Simulation summary

Task: estimate the r2SCAN+rVV10 result for CuNb4Se8 [C2/m].
Answer: Re(ε) at 633 nm 15 and imaginary part of the dielectric constant at a wavelength of 633 nm 4.9

Task: estimate the r2SCAN+rVV10 shifted to the HSE06 gap result for CsNpSiS4 [P-1].
Answer: index of refraction at 589 nm for light polarized 47° from the c-axis 2.16, index of refraction at 37° to the b-axis for a wavelength of 589 nm 2.21 and principal refractive index at 589 nm (15° from a) 2.28